Within transition-state theory on rev-vdW-DF2//r2SCAN+rVV10, the reaction [C2H3O2]* + Hf(MeCp)2Me2 → Me* + [C2H3O2]Hf(MeCp)2Me (Hf(MeCp)2Me2 = dimethylbis(methylcyclopentadienyl)hafnium) at a full inhibitor layer of acetic acid (bound by AcOH + OH* → C2H3O2* + H2O; 3.4 per nm²), less one molecule per cell, on amorphous SiO2 with 4.1 OH per nm² (1.45 nm² cell, gas at 10 Pa) (remark: not checked against measurements; from a constrained structure, not a true saddle; one patch of a glass that a learned potential made; the slab has a lower form; with estimated vibrations) is found to have a log k (base 10, k in s⁻¹) for the surface reaction from the adsorbed state at 250 °C of -0.7.